First-principles data

perovskite (CaTiO3)_8 containing 1 Ca-site Na and 1 O-site F, most stable of the arrangements considered, mechanically free, symmetry Pm, pseudocubic a, b, c from shortest to longest by PBEsol on r2SCAN+rVV10 geometries (remark: not checked against measurements) -> average titanium Born charge along a 6.83 e, average Born effective charge of Ti along the b axis 6.48 e, mean Born effective charge Z*_cc of Ti 6.63 e, average oxygen Born charge along a -3.11 e, average Born effective charge of O along the b axis -2.93 e, mean Born effective charge Z*_cc of O -3.05 e
rutile (101) TiO2/GeO2 SL, alternating 2 and 2 cation planes, zero stress, space group P21/c, ideal rutile axes by PBEsol on r2SCAN+rVV10 geometries (remark: not checked against measurements) -> average titanium Born charge along a 5.43 e, average Born effective charge of Ti along the b axis 5.86 e, mean Born effective charge Z*_cc of Ti 5.97 e, average germanium Born charge along a 4.43 e, average Born effective charge of Ge along the b axis 4.32 e, mean Born effective charge Z*_cc of Ge 5.32 e